We ran HSE on the (001) surface of Rh4InSe8 (F-43m) (15.8 Å film) and found that its density of states within about 0.2 eV of the Fermi energy is 0.315 states/eV per atom. When the neutral V_{B} defect in tetragonal B2Co5Ti3 (P4/mbm, tetragonal) (40-atom cell) is calculated with GGA-PBEsol, the density of states within about 0.4 eV of the Fermi energy is 0.608 states/eV per atom. When the neutral H_{i} defect in D019 Mg3Y (24-atom cell) is calculated with LDA, the density of states within about 0.4 eV of the Fermi energy is 0.716 states/eV per atom. We ran r2SCAN+rVV10 on monoclinic MnO4Ti (P2/c, monoclinic) (remark: not the ground state) and found that its net spin moment is 0.5 Bohr magnetons per atom. When Be2CuGaSe4 (I-42m) is calculated with GGA-PBEsol, the effective mass of electrons is 0.18 mₑ. We ran HISS on the Mn_{Fe} defect in trigonal Ba3Fe2InO9 (P-3m1, trigonal) (1 in 4) and found that its density of states within about 0.4 eV of the Fermi energy is 0.058 states/eV per atom, its electron spin polarization in an energy window around EF is 97.90 %, its net spin magnetic moment per cell is 13 Bohr magnetons and its largest local magnetic moment (spin contribution) is 3.616 Bohr magnetons. When Y substituting for La in LaRuPdSi2 (I-4m2) (1 in 9) is calculated with r2SCAN+rVV10+SOC, the density of states within about 0.4 eV of the Fermi energy is 0.506 states/eV per atom. When the (101) surface of Sc5PtNi4 (P4/mmm) (9.3 Å film) is calculated with HISS, the work function is 3.7 eV. We ran r²SCAN on the neutral Pd_{Ag} defect in tetragonal Ag4CaPd2 (I4/mmm, tetragonal) (28-atom cell) and found that its density of states within about 0.4 eV of the Fermi energy is 0.327 states/eV per atom. When Ba substituting for K in K2TaNbO6 (Imm2) (1 in 8) is calculated with r²SCAN, the cell length a is 5.667 angstrom, the b is 8.014 angstrom, the c is 5.667 angstrom, the average distance from the impurity site to the 12 nearest atoms is 2.818 angstrom and the change in average atomic volume is 0.169 %. When the neutral V_{In} defect in tetragonal In4Sn5 (I4/mmm, tetragonal) (27-atom cell, In-rich) is calculated with r2SCAN+rVV10, the formation enthalpy is 0.3 eV. We ran PET-MAD-S 1.6 (machine-learned potential) on the (110) surface of Rh3Cu7 (C2/m) (10.5 Å film) and found that its surface energy per unit area is 2.1 J m-2. We ran HSE on Cl substituting for S (6-fold site) in La3NOS2 (C2/m) (1 in 8) and found that its calculated largest eigenvalue gap in the neighborhood of the Fermi level is 2.716 eV and its calculated HOMO-LUMO gap is 0.000 eV. We ran GGA-PBEsol on a (010) film of CaNiAl (about 8 Å thick (on the ordered crystal's own axes)) and found that its cell length a is 5.394 angstrom, its b is 5.561 angstrom, its mean nearest-neighbor separation is 2.535 angstrom and its thickness excluding van der Waals radii is 6.392 angstrom. When monoclinic Ba2HO6Os (Cm, monoclinic) is calculated with HSE (remark: not the ground state), the calculated HOMO-LUMO gap is 1.368 eV and the largest local magnetic moment (spin contribution) is 0.457 Bohr magnetons. When tetragonal C4Cu4Lu3Y (I-42m, tetragonal) is calculated with r2SCAN+SOC, the alloy formation enthalpy from the P42/mmc parent compounds YCuC and LuCuC is 1.493 meV atom⁻¹. We ran MS-PBEl on the (1 0 0) face of tetragonal Ag2Al (P4/nmm, tetragonal) (8.6 Å film) and found that its work function is 4.0 eV. When the neutral V_{Zr} defect (site 1 of 2) in orthorhombic TiZnZr4 (Cmmm, orthorhombic) (36-atom cell, from the pure elements) is calculated with SevenNet-l3i5 (machine-learned potential), the formation enthalpy is 1.7 eV. We ran r2SCAN+D3(BJ) on a neutral Ta vacancy (site 2 of 2) in Ta2MoAlN2 (P4/nmm) (48-atom cell) and found that its density of states within about 0.4 eV of the Fermi energy is 0.236 states/eV per atom. When the neutral V_{N} defect (next to 1 Al and 3 Ga) in hexagonal AlGa2N2P (P63mc, hexagonal) (36-atom cell, from the pure elements) is calculated with HSE (remark: doubtful: it includes the strain energy of another functional's geometry), the formation enthalpy is 4.0 eV. We ran rev-vdW-DF2 on the (1 1 0) face of monoclinic Ag3RbTe2 (C2/m, monoclinic) (8.7 Å film) and found that its electron affinity (EA) is 3.1 eV. We ran GGA-PBEsol on the neutral U_{W} defect in orthorhombic B4UW (Cmmm, orthorhombic) (24-atom cell) and found that its density of states within about 0.4 eV of the Fermi energy is 0.820 states/eV per atom, its electron spin polarization in an energy window around EF is 4.63 % and its largest local magnetic moment (spin contribution) is 0.387 Bohr magnetons. When a neutral Se-on-S antisite (site 3 of 6) in Pt2S3Se (P3m1) (36-atom cell, from the pure elements) is calculated with HSE06+D3(BJ) (remark: doubtful: it includes the strain energy of another functional's geometry), the formation enthalpy is 0.0 eV. We ran HSE on the neutral V_{As} defect (8-fold site) in orthorhombic As2BaSrZn (Cmc21, orthorhombic) (30-atom cell, from the pure elements) (remark: doubtful: it includes the strain energy of another functional's geometry) and found that its formation enthalpy is 3.4 eV. When the (110) surface of BaSrPt (F-43m) (15.8 Å film) is calculated with r²SCAN, the mean nearest-neighbor separation is 3.152 angstrom, the film thickness measured between the outermost atomic centers is 13.67 angstrom and the smallest interatomic separation is 3.012 angstrom. When the (1 0 1) face of tetragonal Ba3Sr4 (I4/mmm, tetragonal) (14.2 Å film) is calculated with r2SCAN+D4, the surface energy per unit area is 0.4 J m-2. When hexagonal BCo4La (P6/mmm, hexagonal) is calculated with LDA, the density of states within about 0.4 eV of the Fermi energy is 1.240 states/eV per atom, the electron spin polarization in an energy window around EF is -45.13 % and the largest local magnetic moment (spin contribution) is 1.460 Bohr magnetons. We ran PBEsol+D3(BJ) on a 2D sheet of trigonal AlGeTe3 (P-31m, trigonal) (2 layers) (remark: doubtful) and found that its effective mass of electrons is 0.09 mₑ. When rhombohedral BiLaO6PbSn (R3, rhombohedral) is calculated with vdW-DF, the effective mass of electrons is 0.73 mₑ. We ran GW (G0W0 from r2SCAN) on tetragonal Li2GeF6 (lithium hexafluorogermanate) (P42/mnm, tetragonal) and found that its calculated smallest direct gap is 11.36 eV. We ran SCAN+rVV10 on the Ga_{Pd} defect in tetragonal PdTa (P4/nmm, tetragonal) (1 in 16) (remark: doubtful: it includes the strain energy of another functional's geometry) and found that its substitutional energy is 0.6 eV. When tetragonal AlSiTa4 (I422, tetragonal) is calculated with GGA-PBEsol, the elastic stiffness c33 is 368.5 GPa, the elastic stiffness c44 is 146.7 GPa, the VRH Poisson's ratio is 0.257, the longitudinal wave speed cL in a polycrystal is 5.283 km/s, the polycrystalline transverse sound velocity is 3.021 km/s and the Debye temperature ΘD from the average sound velocity is 394.2 K.